{"compound": "alpha-quartz silica", "system": "Au_Si center, charge 0, spin 1/2, about C1 symmetry, nucleus: Si with 4 O at 1.60 to 1.65 Å, 1.65 Å from the atom with the most spin", "method": "DD-PBE0 on HSE06 geometries", "spin density integrated over the atom's Voronoi cell [electrons]": -0.005}